wurtzite CoO(0001) with 5.7 bridging OH per nm² (a model of cobalt's native oxide) versus methylated amorphous SiO2 (a model of SiOCH), with 2.8 Si-CH3 and 1.4 OH per nm², initial uptake of bis(ethylcyclopentadienyl)ruthenium after the inhibitor acetic acid (100 Pa; a full layer wherever it stays), precursor pressure at the surface 10 Pa by transition-state theory on rev-vdW-DF2//r2SCAN+rVV10 (no better than guessing on published processes) (remark: this method missed its lab check on sticking probabilities; first steps on ideal surfaces, not a film's selectivity; one patch of a glass that a learned potential made; the limits are for a further step that takes 1 s or no time; the slab may have a lower form; this approach missed its lab check on selectivity; this method nearly closes the oxide's gap; uptake on oxidised Co is rough) → log₁₀ of uptake rate on oxidized Co over SiOCH (lower limit, 150 °C) -12.1, log₁₀ of uptake rate on oxidized Co over SiOCH (lower limit, 250 °C) -13.3, log₁₀ of uptake rate on oxidized Co over SiOCH (lower limit, 350 °C) -14.1, log10 of the oxidized-Co/SiOCH uptake rate ratio, upper limit, at 150 °C -0.2, log10 of the oxidized-Co/SiOCH uptake rate ratio, upper limit, at 250 °C -1.2, log10 of the oxidized-Co/SiOCH uptake rate ratio, upper limit, at 350 °C -1.8